DFT results

According to r2SCAN, Li2PbGeSe2S2 (C2) has a Pb 6s electron count per atom (filled states) of 1.9, an occupied Pb 6s band centre relative to the VBM of -7.11 eV, a Pb 6p electron count per atom (filled states) of 1.5, a Ge 4s electron count per atom (filled states) of 1.2, an occupied Ge 4s band centre relative to the VBM of -9.61 eV and a Ge 4p electron count per atom (filled states) of 2.2.

At the r2SCAN level, Ag8Zn3Ga2 (C2/m) shows a Ga 4p electron count per atom (filled states) of 3.0 and a normalized first moment of the occupied Ga 4p projected density of states about EF of -3.16 eV.

According to r2SCAN+rVV10, Cs2AgHgCl6 (I4/mmm) has a Cs 5p electron count per atom (filled states) of 6.0, an occupied Cs 5p band centre relative to the VBM of -6.94 eV, an Ag 4d electron count per atom (filled states) of 9.5, an occupied Ag 4d band centre relative to the VBM of -3.47 eV, a Hg 5d electron count per atom (filled states) of 9.9 and an occupied Hg 5d band centre relative to the VBM of -6.32 eV.

According to r2SCAN, Y3Ir2Ga7 (Cmmm) has a Ga 4p electron count per atom (filled states) of 2.1 and a normalized first moment of the occupied Ga 4p projected density of states about EF of -3.10 eV.

At the r2SCAN level, Ag5GaAl2 (Immm) shows an Al 3p electron count per atom (filled states) of 2.4 and a normalized first moment of the occupied Al 3p projected density of states about EF of -4.03 eV.

At the r2SCAN+rVV10 level, RbRaVS4 (P2_1/m) shows a Rb 4p electron count per atom (filled states) of 6.0, an occupied Rb 4p band centre relative to the VBM of -9.88 eV, a V 3d electron count per atom (filled states) of 3.7, an occupied V 3d band centre relative to the VBM of -2.24 eV, a S 3p electron count per atom (filled states) of 4.8 and an occupied S 3p band centre relative to the VBM of -1.71 eV.

According to r2SCAN, BaRhGa6 (P4/mmm) has a Ga 4p electron count per atom (filled states) of 2.1 and a normalized first moment of the occupied Ga 4p projected density of states about EF of -3.27 eV.

According to r2SCAN, Eu5Pt4 (Pnma) has a Eu 5d electron count per atom (filled states) of 1.5, a normalized first moment of the occupied Eu 5d projected density of states about EF of -2.57 eV, a Eu 4f electron count per atom (filled states) of 6.8, a normalized first moment of the occupied Eu 4f projected density of states about EF of -0.26 eV, a Pt 5d electron count per atom (filled states) of 9.1 and a normalized first moment of the occupied Pt 5d projected density of states about EF of -2.94 eV.

According to r2SCAN+rVV10, Rb2PaI2Cl4 (I4/mmm) has a Rb 4p electron count per atom (filled states) of 6.0, an occupied Rb 4p band centre relative to the VBM of -11.86 eV, a Pa 6d electron count per atom (filled states) of 2.3, a Pa 5f electron count per atom (filled states) of 1.9, an occupied Pa 5f band centre relative to the VBM of -1.48 eV and an I 5p electron count per atom (filled states) of 5.4.

According to r2SCAN, Li8Ta2O9 (P-1) has a Ta 5d electron count per atom (filled states) of 2.4, an occupied Ta 5d band centre relative to the VBM of -3.35 eV, an O 2p electron count per atom (filled states) of 5.1 and an occupied O 2p band centre relative to the VBM of -1.80 eV.

According to r2SCAN+U, CdCr2PaO8 (I-4m2) has a Pa 5f electron count per atom (filled states) of 1.4, an occupied Pa 5f band centre relative to the VBM of -3.85 eV, an O 2p electron count per atom (filled states) of 4.8 and an occupied O 2p band centre relative to the VBM of -4.18 eV.

According to r2SCAN, LaVSn3 (P6_3/mmc) has a Sn 5s electron count per atom (filled states) of 1.4, a normalized first moment of the occupied Sn 5s projected density of states about EF of -7.59 eV, a Sn 5p electron count per atom (filled states) of 2.7 and a normalized first moment of the occupied Sn 5p projected density of states about EF of -2.74 eV.

At the r2SCAN level, YHf3Ru4 (R-3m) shows an Y 4d electron count per atom (filled states) of 2.2, a normalized first moment of the occupied Y 4d projected density of states about EF of -2.47 eV, a Hf 5d electron count per atom (filled states) of 2.8, a normalized first moment of the occupied Hf 5d projected density of states about EF of -2.62 eV, a Ru 4d electron count per atom (filled states) of 7.4 and a normalized first moment of the occupied Ru 4d projected density of states about EF of -2.32 eV.

According to r2SCAN, ScMnC2 (P6_3/mmc) has a Sc 3d electron count per atom (filled states) of 1.8, a normalized first moment of the occupied Sc 3d projected density of states about EF of -3.32 eV, a Mn 3d electron count per atom (filled states) of 5.6, a normalized first moment of the occupied Mn 3d projected density of states about EF of -2.98 eV, a C 2p electron count per atom (filled states) of 3.4 and a normalized first moment of the occupied C 2p projected density of states about EF of -5.12 eV.

At the r2SCAN level, Fe3Ir (P4/mmm) shows a Fe 3d electron count per atom (filled states) of 6.6, a normalized first moment of the occupied Fe 3d projected density of states about EF of -2.87 eV, an Ir 5d electron count per atom (filled states) of 8.1 and a normalized first moment of the occupied Ir 5d projected density of states about EF of -3.49 eV.

According to r2SCAN+rVV10, EuAtCl (Pnma) has a Eu 5d electron count per atom (filled states) of 1.2, a Eu 4f electron count per atom (filled states) of 7.0, an occupied Eu 4f band centre relative to the VBM of -0.08 eV, an At 6p electron count per atom (filled states) of 5.2, an occupied At 6p band centre relative to the VBM of -3.50 eV and a Cl 3p electron count per atom (filled states) of 5.4.